{"compound": "amorphous InGaZnO4", "system": "Ga atom (bonded to 4 O; to 5 O without the defect; 2.24 Å from the defect) at an O vacancy holding one H (charge -1; as H on metal; the missing O was bonded to 1 In, 2 Ga and 1 Zn; nearest metals Ga at 2.0 Å, Zn at 2.0 Å, Ga at 2.2 Å, In at 2.4 Å and Zn at 3.3 Å)", "method": "r2SCAN", "remark": "not checked against measurements; a learned potential made the glass; it may ionize in a larger cell; metals trap two of the electrons, and in HSE06 such forms are almost never as stable as charge +1; without the cell's charged background, about 0.2 eV higher per unit of positive charge; with the core hole its sign may differ", "Ga 1s BE shift (initial state only) vs. mean Ga BE of the defect-free film [eV]": 0.41, "initial-state ΔBE(Ga 1s) vs. the same atom without the defect [eV]": 0.09}
{"compound": "OH-terminated amorphous SiO2 (4.1 OH/nm²)", "system": "reaction O-H* + O-SiH2(NEt2)* → (O)2SiH2* + HNEt2 (later ligand exchange; following O-H* + SiH2(NEt2)2 → O-SiH2(NEt2)* + HNEt2; the grafted Si is bonded to one O of the surface), 1.45 nm² slab cell", "method": "transition-state theory on RPBE//r²SCAN+rVV10", "remark": "r2SCAN+rVV10 missed its lab check on barriers; may be largely strain; one patch of a glass that a learned potential made", "decadic logarithm of the kinetic constant for passing over the barrier, k in s⁻¹, at 100 °C": 5.0, "decadic logarithm of the kinetic constant for passing over the barrier, k in s⁻¹, at 200 °C": 6.6, "decadic logarithm of the kinetic constant for passing over the barrier, k in s⁻¹, at 300 °C": 7.6, "decadic logarithm of the kinetic constant for passing over the barrier, k in s⁻¹, at 400 °C": 8.2}